Q: What does r²SCAN+rVV10 give for the reaction N2H4(g) → N2H3* + H* (dissociative adsorption; N2H3 goes to the Al adatom and H to the N rest atom) at an adatom and the nearest rest atom (bare Al and bare N) on bare AlN(000-1)-2×2 surface with Al adatoms (surface supercell of 1.00 nm²)?
A: The length of the newly formed N-Al bond in the product is 1.78 Å and the length of the newly formed H-N bond in the product is 1.02 Å.